r2SCAN+rVV10 predicts that the reaction Ti* + 2 Ga(CH3)3(g) → [2 Ga in Ti's place, with 2 CH3 adsorbed]* + Ti(CH3)4(g) at a top Ti atom (originally bonded to 5 O) on bare anatase TiO$_{2}$(101) surface (surface unit cell of 1.55 nm²) (remark: not checked against measurements; a state may be metastable) has a reaction energy ΔE of the surface conversion of 2.02 eV.
r2SCAN+rVV10 predicts that the reaction Cu* + Ga(CH3)3(g) → [1 Ga in Cu's place, with 2 CH3 adsorbed]* + Cu(CH3)(g) at a top Cu atom (originally bonded to 1 O) on bare (111) facet of Cu$_{2}$O (surface unit cell of 1.24 nm²) (remark: not checked against measurements) has a reaction energy ΔE of the surface conversion of 0.20 eV.
r2SCAN+rVV10 gives the reaction La* + HfCl4(g) → [1 Hf in La's place, with 1 Cl adsorbed]* + LaCl3(g) at a top La atom (originally bonded to 6 O) on bare hexagonal La2O3(0001) (1.20 nm² cell) (remark: not checked against measurements) a reaction energy ΔE of the surface conversion of -0.73 eV.
rev-vdW-DF2//r2SCAN+rVV10 predicts that the reaction Co* + BF3(g) → [1 B in Co's place, with 1 F adsorbed]* + CoF2(g) at a top Co atom (originally bonded to 5 O) on bare (100) facet of CoO (surface unit cell of 1.42 nm²) (remark: not checked against measurements; its electronic state is in doubt) has a reaction energy ΔE of the surface conversion of 1.24 eV.
rev-vdW-DF2//r2SCAN+rVV10 gives the reaction Al* + B(CH3)3(g) → [1 B in Al's place]* + Al(CH3)3(g) at a top Al atom (originally bonded to 3 O) on bare (0001) surface of α-Al$_{2}$O$_{3}$ (surface unit cell of 1.37 nm²) (remark: not checked against measurements) a reaction energy ΔE of the surface conversion of 0.68 eV.